DFT results

HISS run on intermetallic Pt5In, (010) film, about 12 Å thick, with Ag for the outermost Pt (remark: doubtful) finished: vacuum work function = 4.0 eV
r²SCAN run on yttrium platinum selenide (Y5PtSe4) (I4/mmm, no. 139), (100) facet, 8.0 Å film finished: vacuum work function = 3.1 eV